{"compound": "monoclinic Ge3MoSiTi", "space_group": "C2", "method": "PET-OMAD-S (machine-learned potential)", "lowest optical phonon at the zone centre (negative if imaginary) [cm⁻¹]": 122.9}
{"compound": "orthorhombic In4S4SeTe", "space_group": "Imm2", "method": "r2SCAN", "lowest optical phonon at the zone centre (negative if imaginary) [cm⁻¹]": 35.75, "mean electronic relative permittivity": 4.966, "long-wavelength refractive index (mean over directions)": 2.228}
{"compound": "tetragonal Sn2YZn", "space_group": "P4/nmm", "system": "biaxial ε∥ = +1%, (001) plane", "method": "MACE-MPA-0 (machine-learned potential)", "lowest optical phonon at the zone centre (negative if imaginary) [cm⁻¹]": 46.43}
{"compound": "trigonal PtSe6SnTi", "space_group": "P312", "method": "optB88-vdW", "lowest optical phonon at the zone centre (negative if imaginary) [cm⁻¹]": -89.21}
{"compound": "Mg2CdZnSe4", "space_group": "P-4m2", "system": "+1% biaxial strain in the (110) plane", "method": "PBEsol", "lowest optical phonon at the zone centre (negative if imaginary) [cm⁻¹]": 39.81, "mean electronic relative permittivity": 5.988, "long-wavelength refractive index (mean over directions)": 2.447}
{"compound": "In6WO12", "space_group": "R-3", "system": "+3% biaxial strain in the (0001) plane, other dimensions held", "method": "PBEsol", "lowest optical phonon at the zone centre (negative if imaginary) [cm⁻¹]": 56.69, "mean electronic relative permittivity": 5.680, "long-wavelength refractive index (mean over directions)": 2.383, "birefringence (extraordinary less ordinary index)": -0.052}
{"compound": "rhombohedral P2Ru3Ti2", "space_group": "R3m", "method": "r2SCAN", "lowest optical phonon at the zone centre (negative if imaginary) [cm⁻¹]": 146.0}
{"compound": "PtNi2Ga3", "space_group": "P4/mmm", "method": "HSE06", "lowest optical phonon at the zone centre (negative if imaginary) [cm⁻¹]": 48.03}
{"compound": "trigonal copper indium diselenide", "space_group": "P3m1", "experiment": "CuInSe2 (chalcopyrite, I-42d): thermal conductivity 0.086 W/(cm K), or 8.6 W/(m K), thermal conductivity 3.7 W/(m K) (300 K)", "method": "PBEsol", "lowest optical phonon at the zone centre (negative if imaginary) [cm⁻¹]": 32.27, "mean lattice thermal conductivity at 300 K [W/(m K)]": 4.768, "lattice thermal conductivity across the c axis at 300 K [W/(m K)]": 5.511, "mean lattice thermal conductivity at 300 K with a single isotope of each element [W/(m K)]": 4.802}
{"compound": "trigonal HfSSe", "space_group": "P3m1", "system": "pressurized to 6 GPa", "method": "PET-OMat-S+D3(BJ) (machine-learned potential)", "lowest optical phonon at the zone centre (negative if imaginary) [cm⁻¹]": 27.71}
{"compound": "NaDyS2", "space_group": "R-3m", "system": "-1% biaxial strain in the (11-20) plane", "method": "MACE-MPA-0 (machine-learned potential)", "lowest optical phonon at the zone centre (negative if imaginary) [cm⁻¹]": 118.1}
{"compound": "orthorhombic manganese dioxide", "space_group": "Pnnm", "system": "pressurized to 4.5 GPa", "method": "HSE06", "remark": "doubtful", "lowest optical phonon at the zone centre (negative if imaginary) [cm⁻¹]": 103.6}